DFT results

## Lu5Ir3 (#193), r2SCAN-relaxed structure
r2SCAN + Boltzmann transport with a constant mean free path results
remark: this method missed its lab check; the mean Hall coefficient's sign depends on the scattering that is assumed; may not be converged
low-field ordinary Hall constant at 295 K for a field applied along the a direction (positive if hole-like): -7.90 ×10⁻¹⁰ m³/C
weak-field ordinary Hall constant at 295 K for a c-axis field (positive if hole-like): 2.55 ×10⁻¹⁰ m³/C
ordinary Hall effect (OHE) coefficient averaged over orientations at 295 K (weak field, negative for electrons): -4.41 ×10⁻¹⁰ m³/C

## diamond cubic Si (Fd-3m), Re on Si's site, charge 0, spin 1/2, about D2d symmetry, nucleus: Si with 4 Si at 2.35 to 2.36 Å, 4.51 Å from the atom with the most spin, mean of 8 alike
HSE06 results
remark: a mean over unlike nuclei or directions; the isotropic part lacks core polarization
A_iso(²⁹Si): 1.03 MHz
anisotropic ²⁹Si hyperfine constant b (A∥ = a + 2b): -0.20 MHz

## Cl occupying the oxygen site in a-InGaZnO4, E_F − E_CBM = 0, vs. ½Cl2 and ½O2
HSE06 (relaxed in HSE06) results
remark: a learned potential made the glass; not checked against measurements
standard deviation of the formation energy over sites, charge state +1: 0.60 eV

## wurtzite Al0.67Sc0.33N with Mg on 6.25% of the cation sites and compensating vacancies on 2.08% of the N sites, stress-free, one quasi-random Al29Sc16Mg3N47 cell, uniform polarization reversal through the layered hexagonal structure
r2SCAN+rVV10 results
remark: this method missed its lab check; real films switch at far lower fields
homogeneous-switching coercive field from the path's steepest slope, forward: 11.0 MV/cm
intrinsic switching field from the maximum slope of the energy path, backward: 10.1 MV/cm

## gas-phase dissociative electron attachment e⁻ + Bi(NMe2) → Bi + NMe2⁻
B2GP-PLYP-D3(BJ)//ωB97X-D3(BJ) results
remark: not checked against measurements; a ground state's spin is unsure
thermodynamic threshold energy at 0 K: 1.15 eV

## second transition state in the aqueous cleavage of the Si-N bond of SiF3-NHSiH3 (a cluster model of silicon nitride) by water (helped by ethylenediamine), 3 further explicit waters, etchant at 1 mol/L, associative path; at this point: 2 H transfers
B3LYP-D4/C-PCM results
d(Si–N) for the bond to the leaving group: 1.717 Å
imaginary frequency magnitude: 999 cm⁻¹

## AlCl/Mo(321), surface cell area 1.11 nm²
rev-vdW-DF2 results
remark: not checked against measurements
mean adsorption energy per adsorbate at 0.9 per nm² (negative values mean binding): -3.62 eV
mean adsorption energy per adsorbate at 1.8 per nm² (negative values mean binding): -3.63 eV
mean adsorption energy per adsorbate at 2.7 per nm² (negative values mean binding): -3.63 eV
mean adsorption energy per adsorbate at 3.6 per nm² (negative values mean binding): -3.59 eV
mean adsorption energy per adsorbate at 5.4 per nm² (negative values mean binding): -3.29 eV

## amorphous In-Ga-Zn oxide (In:Ga:Zn = 1:4:1), In atom (neighbours O at 2.03, 2.16 and 2.25 Å; nearest metal Ga at 2.83 Å; 2.94 Å from the defect) with the most spin in its sphere at an O vacancy holding one H (charge 0; as H on metal; the missing O was bonded to 3 Ga; nearest metals Ga at 1.8 Å, Ga at 2.0 Å, Ga at 2.3 Å, In at 2.9 Å and Zn at 3.1 Å)
r²SCAN results
remark: a learned potential made the glass; the structure isn't a minimum in HSE06; this form is never the stable one in HSE06
s contribution to the local spin moment in the PAW sphere: 0.156 electrons
α minus β p-electron population in the atom's PAW sphere: 0.078 electrons
d component of the site-projected spin magnetisation (PAW sphere): 0.003 electrons

## a free-standing (110) film of 4 cation layers cut from rutile (P42/mnm) TiO2, 2×1 cell, with 1 H2O taken up on each face per 38 Å² cell
r2SCAN on r2SCAN+rVV10 geometries results
remark: not checked against measurements; these methods wrongly put other TiO2 phases below rutile
ΔE vs. bulk rutile (P42/mnm) + free H2O at 0 K: 71.6 meV per cation

## hydroxylated (101) surface of α-cristobalite SiO2, 4.9 OH nm⁻², all single silanols, reaction B-O-H* + HfCl4 → B-O-HfCl3* + HCl (next cycle's ligand exchange; following O-H* + BCl3 → O-BCl2* + HCl and then O-BCl2* + H2O → O-BCl(OH)* + HCl and then O-BCl(OH)* + H2O → O-B(OH)2* + HCl; the grafted B is bonded to one O of the surface), 1.63 nm² surface cell
ωB97M-V//r2SCAN+rVV10 results
remark: not checked against measurements
binding energy before reaction (negative if bound): -1.24 eV
E_rxn (separated products vs. separated reactants): -0.20 eV
reaction energy for the lowest-energy site found, between separated reactants and separated products: -0.46 eV
pre-desorption reaction energy, from separated reactants to adsorbed products: -0.74 eV
E_des of the gaseous product: 0.54 eV

## ZrO2 in the tetragonal P42/nmc phase with 6.25% lutetium and 6.25% niobium substitution on the cation sublattice, zero pressure, one Zr28Lu2Nb2O64 SQS
PBEsol results
remark: not checked against measurements
shortest edge length of the pseudo-cubic unit cell: 5.070 Å
middle pseudocubic lattice parameter: 5.084 Å
length of the longest pseudocubic cell edge: 5.176 Å

## reaction Al(C2H5)2* + RuF5* → Al(C2H5)2F* + RuF4* on the Al-terminated RuAl(100) surface
rev-vdW-DF2 results
remark: this method puts whole depositions too far uphill
reaction energy E_rxn, non-interacting separate adsorbates: -2.62 eV

## amorphous In-Ga-Zn oxide (In:Ga:Zn = 3:1:2), O atom (bonded to 2 In and 2 Zn at 2.05 to 2.16 Å), defect-free, quenched sample 7
r²SCAN results
remark: such values missed their lab check; a learned potential made the glass
NQCC C_Q for ¹⁷O: -3.02 MHz
EFG asymmetry parameter η: 0.66

## monoclinic HfO2 (P21/c), Mo on Hf's site, net spin 1 μB at charge +1 and 2 μB at charge 0
HSE06 results
remark: the host also self-traps holes; from an extrapolated curve; such barriers missed their lab check, and real ones can be far lower
ΔE_b for hole capture, q = 0 (classical, from potential energy curves along the configuration coordinate): 0.83 eV

## short-circuited metal-ferroelectric-metal capacitor of P4mm KNbO3(001) with SrO-terminated SrMoO3(001) as the metal, thickness 17 cation planes, terminated by NbO2, SrMoO3 in the cubic perovskite structure strained to match the ferroelectric, abrupt junctions, single-domain state
spin-polarized r2SCAN+rVV10 on geometries relaxed without spin results
remark: the same calculation in r2SCAN+rVV10 missed its lab check; sensitive to the k-mesh; carriers spilled into the film in r2SCAN+rVV10, so barriers and fields reflect a pinned band edge, not the interface; rough, as the potential in the film isn't linear; includes any change in the interface's bonding
switching-induced shift of the electron injection barrier (P away from minus toward the electrode): -0.03 eV

## fluorinated β-Ga2O3(010) with 11.6 F/nm², reaction Ga* + 3 F* + H2(g) → Ga vacancy + GaHF2(g) + HF(g) at a top Ga atom (originally bonded to 3 F and 2 O), 1.37 nm² surface cell
RPBE//r2SCAN+rVV10 results
remark: r2SCAN+rVV10 missed its lab check on which materials etch; the surface is metastable, as it has a lower form
energy change of the overall reaction per etched atom: 2.43 eV

## iridium (#225), substitutional Rh on the Ir site at the 1/2⟨110⟩ 60° dislocation, b = 1/2⟨110⟩, line direction ⟨110⟩, slip plane (111), defect spacing of 8.1 Å along the line
PBEsol results
nearest-neighbor distance of Rh at the dislocation core: 2.58 Å
Löwdin charge on Rh at the dislocation core: 0.12 e
distance from the dislocation core center to the most stable site: 6.2 Å
Voronoi excess volume of its most favourable core site before segregation: -1.8 %

## p(2×2) asymmetric-dimer reconstruction of bare Ge(100), etch step CF4(g) → CF3 (on 1 Ge) + F (on 1 Ge) (CF4 breaking its C-F bond), 1.28 nm² surface cell
r2SCAN+rVV10 results
remark: not checked against measurements
E(TS) − E(adsorbed state): 1.59 eV
saddle-point energy relative to the separated reactants: 1.37 eV
activation barrier in the reverse direction: 2.82 eV
effective activation energy E_a,eff (largest uphill climb from any state to a later one): 1.59 eV

## gas-phase reaction WBr6 → WBr5 + Br
CCSD(T)//PBE0-D3(BJ) results
remark: spin-orbit coupling is treated only roughly
bond dissociation energy at 298 K (as an enthalpy): 122.5 kJ mol⁻¹

## monolayer MoS2, with one top S in 16 missing, etch step NF3(g) → F (on 2 Mo) + NF2 (near the surface, with no covalent bond to it) (NF3 breaking its N-F bond), 1.40 nm² surface cell
transition-state theory on r2SCAN+rVV10 results
remark: not checked against measurements; the path was followed in a higher electronic state
log10(r/s⁻¹) for barrier crossing per vacant site from the gas at 1 Torr and 25 °C: 1.3
log10(r/s⁻¹) for barrier crossing per vacant site from the gas at 1 Torr and 250 °C: 1.9
log10(r/s⁻¹) for barrier crossing per vacant site from the gas at 1 Torr and 600 °C: 2.5
log₁₀ of the surface reaction rate constant k (s⁻¹) from the adsorbed state at 25 °C: 8.2
log₁₀ of the surface reaction rate constant k (s⁻¹) from the adsorbed state at 250 °C: 9.9

## alpha-alumina (#167), pair made of substitutional carbon on the aluminum site and substitutional silicon on the aluminum site, charge +2, C3 symmetry, atom: the defect's C, with 3 O as neighbours
r²SCAN results
maximum eigenvalue of the atom's 3×3 on-site Hessian block (all other atoms frozen): 67.4 eV/Å²
second-largest eigenvalue of the single-atom Hessian (all other atoms frozen): 67.4 eV/Å²
on-site force constant along the softest direction (all other atoms fixed): 23.5 eV/Å²

## hydroxylated monoclinic ZrO2(-111), with 4.5 bridging OH per nm², surface O atom (bonded to 2 H and Zr; donating an H bond to S; 0.5 Å above the adsorbate-free surface's top heavy atom) beside reacted HexSH (split into C6H13S (on Zr) and H (on O)), coverage 0.75 per nm²
r2SCAN ΔSCF on r2SCAN+rVV10 geometries results
remark: its lab check passed, but had no case like this; other products may be lower
O 1s BE (vs. E_vac of the adsorbate-free surface, one-point calibration to experiment): 537.92 eV
O 1s BE shift from the substrate signal: 3.26 eV
O 1s CLS in the initial-state approximation, relative to the substrate peak: 1.70 eV
final-state (screening) contribution to the O 1s binding energy shift from the substrate line: 1.56 eV

## gas-phase silylation Pt(MeCp)(CH3)3 + Si2H6 → Pt(MeCp)(SiH3)(CH3)2 + SiH3CH3
ωB97X-D3(BJ) results
distance between the newly bonded Pt and Si atoms in the first product: 2.28 Å
Mayer bond order of the first product's new platinum–silicon bond: 0.97
first product's Hirshfeld charge on platinum: 0.40 e
r_Si–C (new bond in product 2): 1.87 Å
Mayer bond order (MBO) of the newly formed Si–C bond in the second product: 1.10
Hirshfeld charge of the silicon atom in the second product: 0.31 e

## W (Im-3m), jump of one solute Ni atom into a neighboring W vacancy, 2.74 Å jump with fractional vector 0.5, 0.5, 0.5
PBEsol + a wind-force scattering model results
remark: the same calculation in r2SCAN missed its lab check; not relaxed in its magnetic state; its sign is often wrong in transition metals
electron-wind parameter K = ρZ_wind for I ∥ jump vector, counted negative when the wind drives the atom along the electron flow: -193 micro-ohm cm

## B3-type GaN with B at 12.5% cation-site occupancy, zero pressure, one Ga42B6N48 SQS
r²SCAN results
remark: not checked against measurements
a-axis length: 4.389 Å

## bare Rh(111), surface Rh atom (bonded to 9 Rh, and to O of the adsorbate; 0.1 Å above the adsorbate-free surface's top heavy atom) beside reacted HCOOH (split into CHO2 (on Rh) and H (on Rh)), coverage 1.01 per nm²
RPBE ΔSCF on r2SCAN+rVV10 geometries results
remark: other products may be lower
binding energy of the Rh 3d5/2 photoemission line (zero at the Fermi level, calibrated using one measured line): 307.04 eV
Rh 3d5/2 BE shift from the substrate signal: -0.18 eV

## free pair of neutral ruthenium and indium atoms, most stable electronic state found, E = 0 for the dissociated atoms
scalar-relativistic r2SCAN results
remark: not checked against measurements
interaction potential at an internuclear distance of 0.35 Å: 8463.4 eV
interaction potential at an internuclear distance of 0.4 Å: 5807.3 eV
interaction potential at an internuclear distance of 0.45 Å: 4163.6 eV
interaction potential at an internuclear distance of 0.5 Å: 3086.6 eV
interaction potential at an internuclear distance of 0.6 Å: 1765.8 eV
interaction potential at an internuclear distance of 0.7 Å: 1014.0 eV

## CsCl-type RuAl(110) / NaCl-type TiN(111) (11 atomic planes, N-terminated) / CsCl-type RuAl(110) junction, stack listed bottom to top, 6:10:6 surface unit cells, maximum strain 1.6%, twist between close-packed rows of successive crystals 19° then 19°
PBEsol results
remark: the same calculation in r2SCAN missed its lab check; an idealized interface
W_a, TiN/overlying RuAl interface: 3.33 J/m^2

## aqueous cleavage of the Si-H bond of Si(SiH3)3-H (a cluster model of silicon) by water (helped by F⁻), 3 extra explicit H2O, [etchant] = 1 M, associative alternative to the lowest pathway found
ωB97M-V/SMD//B3LYP-D4 results
remark: this method missed its lab check
Gibbs energy of activation at 25 °C taken as the largest increase from the reactants or any preceding minimum: 153.1 kJ mol⁻¹

## gaseous N2O, name: nitrous oxide
r2SCAN-D4//ωB97X-D3(BJ) results
remark: this method's mean absolute error is over its lab check's limit
vertical ionization potential: 12.84 eV

## SiH2Br(ads) → SiHBr(ads) + H(ads) on Si-terminated TaSi2(10-12)
RPBE//rev-vdW-DF2 results
remark: not checked against measurements; the surface itself rearranges
reaction energy E_rxn, non-interacting separate adsorbates: -0.28 eV

## CCHCHC adsorbed on N/Ti-terminated TiN(100)
rev-vdW-DF2 results
remark: this method missed its lab check
formation energy relative to CH4(g) and H2(g): 6.94 eV